## tetragonal K<sub>2</sub>MgSnTe<sub>4</sub> (space group I-42m, No. 121), neutral Mg vacancy, 32-atom supercell
DFT (LDA) results
remark: doubtful
total spin moment per cell: 0.000 μB